| formula | system | theory | remark | solute segregation energy, referenced to a substitutional site in bulk Cu (negative values favour segregation) [eV] |
|---|---|---|---|---|
| Zn-doped Σ7 (321)[-111] symmetric tilt grain boundary in fcc Cu | substituting on the most compressed Cu site, one solute atom per 0.96 nm² | r²SCAN | this method missed its lab check | -0.04 |